[rev-vdW-DF2] otherwise clean Si(001)-2×1 with a top layer of Ge, band of the bend of SiH bonded to two Ge and Si (one mode per cell) at the reacting site after the step SiH2* → SiH* + H* (bridging neighbouring atoms of two dimers in one row (Ge and Ge)), simulation cell of 2.4 nm² (remark: not checked against measurements; the product may have lower forms): infrared band strength per cell for out-of-plane polarisation = 0.0 km/mol